{"formula": "Ir32N", "sg": "P-43m", "case": "no spin", "xc": "r²SCAN", "calculated bandgap [eV]": 0.00}
{"formula": "TlCdHfF7", "sg": "Cmcm", "xc": "PBE0", "calculated bandgap [eV]": 7.15}
{"formula": "Bi17In6AlO36", "sg": "P1", "xc": "DD-r2SCANH with spin-orbit coupling", "calculated bandgap [eV]": 3.40}
{"formula": "CdSe2O5", "sg": "C2/c", "xc": "HSE06", "calculated bandgap [eV]": 4.56}
{"formula": "Ga4TeSe3", "sg": "Cm", "xc": "HSE06", "calculated bandgap [eV]": 1.58}
{"formula": "SrCa4O5", "sg": "C2/m", "xc": "DD-r2SCANH with spin-orbit coupling", "calculated bandgap [eV]": 6.55}
{"formula": "ScMo2O6", "sg": "P42/mnm", "case": "non-spin-polarized", "xc": "r²SCAN", "calculated bandgap [eV]": 0.00}
{"formula": "MgInGaO4", "sg": "R3m", "xc": "evGW0", "calculated bandgap [eV]": 4.55}